Simulation summary

At the HSE06 level, the (11-20) face of AlAsSZn [R3m, No. 160] (3.9 Å film) shows an IP of 6.4 eV. At the r2SCAN+rVV10 level, a two-dimensional (2D) nanosheet of Hf₂PtS₃Se₃ [Cm, No. 8] (1 layer) shows an IP of 6.0 eV. At the r2SCAN+D3(BJ) level, a two-dimensional (2D) nanosheet of GeSSe [P2₁/c, No. 14] (2 layers) shows an IP of 6.2 eV. According to HSE06, the (11-20) surface of In2Ga2P3As [P3m1] (6.0 Å film) has an IP of 5.8 eV. At the HSE12s level, the (100) face of disodium chromate [I-42m, No. 121] (11.0 Å film) shows an IP of 8.0 eV. According to HSE12s, the (100) face of Cs₂H₄Pt [P4₂/mnm, No. 136] (15.2 Å film) has an IP of 5.0 eV. According to HISS, the (010) face of NiPS [P2₁/c, No. 14] (10.9 Å film) has an IP of 6.1 eV. According to HSE06, a neutral Ge-on-Pt antisite in a sheet of Ge2PtS2Te2 (35-atom cell) has an IP of 6.2 eV. At the GGA-PBEsol level, the (010) face of orthorhombic-I hafnium dioxide [Pbca, No. 61] (10.0 Å film) shows an IP of 7.2 eV. According to rVV10, a two-dimensional (2D) nanosheet of magnesium molybdate [C2/c, No. 15] (1 layer) has an IP of 8.1 eV. According to HISS, a (10-10) film of Na3Sr3Sb2Bi (about 14 Å thick (on the ordered crystal's own axes), with Ca for the outermost Sr) has an IP of 3.6 eV. According to BEEF-vdW, the (010) face of Bi₄CdGa₄S [R3m, No. 160] (8.9 Å film) has an IP of 4.6 eV.